CoCp(CO)2 adsorbed on bare monoclinic HfO2(001), coverage 0.95 × 10¹⁴ cm⁻², molecular state; r²SCAN+rVV10 (remark: the surface is metastable, as it has a lower form; a bond of the surface opens); shortest Co-Hf bond length between adsorbate and surface 2.91 Å; shortest O-Hf bond length between adsorbate and surface 2.06 Å; shortest C-O bond length between adsorbate and surface 1.34 Å; largest adsorption-induced change in C-O bond length 0.164 Å; largest adsorption-induced change in Co-C bond length 0.132 Å; largest change in C–C bond distance upon adsorption -0.023 Å